Simulation summary

crystal & symmetry & system & functional & remark & density of states within about 0.4 eV of the Fermi level [states/eV per atom] \\
\hline
Nb3WS8 & Cm & - & r2SCAN+rVV10 & - & 0.544 \\
TiSe2 & P-3c1 & - & OFR2 & - & 0.319 \\
Sc2Pt9Zn & P4/mmm & neutral Pt vacancy (site 1 of 4), 24-atom cell & HSE06 & - & 0.566 \\
Au$_{8}$Ni$_{4}$Ba & I4/mmm, no. 139 & neutral antisite nickel on the gold sublattice (Ni$_\text{Au}$) (10-fold site), 26-atom cell & PBEsol & doubtful: it relaxed to a cell whose proportions differ from the given one's by over 8% & 0.922 \\